Computed values

[r2SCAN+rVV10] Si5GeP8 (R-3m): E_f = 0.04 eV atom⁻¹
[GGA-PBEsol] tetragonal GaRu4Sc2Zn (No. 123): E_f = -0.28 eV atom⁻¹
[BEEF-vdW] rhombohedral Cd6Te7Zn (No. 160) (remark: doubtful: it includes the strain energy of another functional's geometry): E_f = -0.43 eV atom⁻¹
[HSE] orthorhombic Mo4Pt3Rh (No. 35) (remark: doubtful: it includes the strain energy of another functional's geometry): E_f = -0.35 eV atom⁻¹
[PET-OMAD-S (machine-learned potential)] La3Y2LuSb3Bi3 (Cm): E_f = -0.98 eV atom⁻¹
[AM05] hexagonal MoNbSi (No. 189): E_f = -0.63 eV atom⁻¹
[N12] tetragonal BaFNaS (No. 129): E_f = -2.30 eV atom⁻¹
[TPSS] monoclinic Mo2N4Ru2Ti3V (No. 5) (remark: doubtful: it includes the strain energy of another functional's geometry): E_f = -0.66 eV atom⁻¹